28.4La₂O₃–54.1SiO₂–6.8Y₂O₃–10.8TiO₂ glass (mol%)
functional: HSE06
remark: a learned potential made the glass
calculated gap with tail states: 5.218 eV

Si₀.₅₈Ta₀.₂₈Al₀.₁₄O₁.₄₅₅N₀.₄₁ glass
functional: HSE06
remark: a learned potential made the glass
calculated gap with tail states: 3.797 eV

Si₀.₈₄Ta₀.₁₆O₁.₃₆₂N₀.₄₇₉ glass
functional: HSE06
remark: a learned potential made the glass
calculated gap with tail states: 3.480 eV

Si₀.₆Ta₀.₄O₁.₃₁₄N₀.₅₉ glass
functional: HSE06
remark: a learned potential made the glass
calculated gap with tail states: 2.977 eV

26.6Al₂O₃–53.2SrO–20.3SiO₂ glass (mol%)
functional: HSE06
remark: a learned potential made the glass
calculated gap with tail states: 4.932 eV

amorphous Si58La34Ti8 oxide
functional: HSE06
remark: a learned potential made the glass
calculated gap with tail states: 5.101 eV

82.4SiO₂–17.6Ta₂O₅ glass (mol%)
functional: HSE06
remark: a learned potential made the glass
calculated gap with tail states: 5.295 eV

27Al₂O₃–45.4MgO–14.9La₂O₃–12.8SiO₂ glass (mol%)
functional: HSE06
remark: a learned potential made the glass
calculated gap with tail states: 5.130 eV